DFT results

Within r2SCAN, A15 V₃Sb is found to have an enthalpy of formation of -0.28 eV atom⁻¹.
Within HSE06, Sr₃Cu₂O₅ in Immm, No. 71 is found to have an enthalpy of formation of -1.89 eV atom⁻¹.
Pt2AuCu3 in P4/mmm was studied in LDA (remark: doubtful: it includes the strain energy of another functional's geometry), where its enthalpy of formation equals -0.08 eV atom⁻¹.
ordered Sr₀.₇₅Ba₀.₂₅S in Pm3̄m, No. 221 was studied in rev-vdW-DF2, where its enthalpy of formation equals -2.32 eV atom⁻¹.
GaAl₆Sb₃As₄ in C2/m, No. 12 was studied in PET-OMat-S (machine-learned potential), where its enthalpy of formation equals -0.06 eV atom⁻¹.
Within HSE06, In₃Ga₄SbAs₆ in Cm, No. 8 is found to have an enthalpy of formation of -0.36 eV atom⁻¹.
Within PBEsol, MnNi₂Al₃ in P4/mmm, No. 123 is found to have an enthalpy of formation of -0.53 eV atom⁻¹.
CsCuO in Cmcm, No. 63 was studied in AM05, where its enthalpy of formation equals -0.99 eV atom⁻¹.
Within HSE06, NiAu₂Zn₃ in P4/mmm, No. 123 is found to have an enthalpy of formation of -0.24 eV atom⁻¹.
Within optB86b-vdW, Ca₂ZnNSb in P4/mmm, No. 123 is found to have an enthalpy of formation of -0.86 eV atom⁻¹.
In₃GaPSb₃ in Amm2, No. 38 was studied in PBEsol, where its enthalpy of formation equals -0.05 eV atom⁻¹.
Within r2SCAN, KLiZnO₂ in P3m1, No. 156 is found to have an enthalpy of formation of -1.70 eV atom⁻¹.
stannite Cu2ZnSiTe4 in I-42m was studied in r2SCAN, where its enthalpy of formation equals -0.23 eV atom⁻¹.
Within r2SCAN, Y₂Pt₂Au in Immm, No. 71 is found to have an enthalpy of formation of -1.16 eV atom⁻¹.
LaCuC₂ in Cmcm, No. 63 was studied in PET-OMat-S (machine-learned potential), where its enthalpy of formation equals 0.00 eV atom⁻¹.
Within mBEEF, HfTaNbIr in F-43m is found to have an enthalpy of formation of -0.49 eV atom⁻¹.
Within SevenNet-0 (machine-learned potential), ordered CdS₀.₇₅Te₀.₂₅ in Cmmm, No. 65 is found to have an enthalpy of formation of -0.41 eV atom⁻¹.
NaLiCuPS₄ in I4̄, No. 82 was studied in r2SCAN, where its enthalpy of formation equals -0.86 eV atom⁻¹.
CdCo₃Ge₂ in P6/mmm, No. 191 was studied in HSE06 (remark: doubtful: it includes the strain energy of another functional's geometry), where its enthalpy of formation equals 0.00 eV atom⁻¹.
MgZrSb in P4/nmm, No. 129 was studied in HSE06, where its enthalpy of formation equals -0.65 eV atom⁻¹.
Within LDA, Rb2LaBiS4 in P2/m is found to have an enthalpy of formation of -1.44 eV atom⁻¹.
InGaAl4N2As4 in Cm was studied in PET-OMat-S (machine-learned potential), where its enthalpy of formation equals -0.31 eV atom⁻¹.
Within LDA, Sr₂Cu₂GeSi in P4mm, No. 99 is found to have an enthalpy of formation of -0.42 eV atom⁻¹.
Within MACE-MPA-0 (machine-learned potential), Ag₂Ru₅ in I4/mmm, No. 139 is found to have an enthalpy of formation of 0.23 eV atom⁻¹.